Calculated properties

Calculations on a neutral Se interstitial (Se_i) in CuAu-ordered copper indium selenide (relative to the pure elements, supercell of 32 atoms) with MACE-MPA-0 (machine-learned potential) yield a formation enthalpy of 1.32 eV. With DFT-r2SCAN, we obtain for a neutral Sn vacancy in SiSn (space group F-43m) (32-atom cell, Sn-rich) (remark: doubtful) a formation enthalpy of 4.09 eV. With PBE+D3(BJ), we obtain for a neutral Ga vacancy (next to 1 Ga and 3 S) in Ga2SeS (space group P-6m2) (32-atom cell, from the pure elements) a formation enthalpy of 3.23 eV. Calculations on neutral antisite Sn on the Ge sublattice (Sn_Ge) in trigonal GeSiCSn (space group P3m1, #156) (relative to the pure elements, supercell of 36 atoms) with DFT-PBEsol yield a formation enthalpy of 0.95 eV. With DFT-PBEsol, we obtain for a neutral Ag-on-Au antisite in PdAuAg6 (space group P4/mmm) (32-atom cell, from the pure elements) a formation enthalpy of 0.18 eV. Calculations on a neutral vacancy on the Al sublattice (V_Al) (4-fold site) in sillimanite (Al2SiO5) (space group Pnma, #62) (relative to the pure elements, supercell of 32 atoms) with AM05 (remark: doubtful: it includes the strain energy of another functional's geometry) yield a formation enthalpy of 12.61 eV. With SCAN, we obtain for a neutral vacancy on the N sublattice (V_N) (site 2 of 2) in trigonal Nb2CN (space group P-3m1, #164) (relative to the pure elements, supercell of 48 atoms) (remark: doubtful: it includes the strain energy of another functional's geometry) a formation enthalpy of 2.81 eV. With PET-OMAD-S (machine-learned potential), we obtain for a neutral vacancy on the Ta sublattice (V_Ta) (16-fold site) in triclinic TaWCSi (space group P-1, #2) (+1.2% biaxial strain in the (001) plane of the ordered structure, 24-atom supercell, referenced to the pure elements) a formation enthalpy of 1.45 eV.